DFT results

At the ωB97M-V/C-PCM//B3LYP-D4 with no outer waters level, the aqueous equilibrium [Pt(SO4)(H2O)3] + SO4²⁻ ⇌ [Pt(SO4)2(H2O)2]²⁻ + H2O (ligand, in any protonation state: sulfate) (remark: the same calculation in ωB97M-V/SMD missed its lab check) shows a common logarithm of the equilibrium binding constant at 25 °C of 16.4.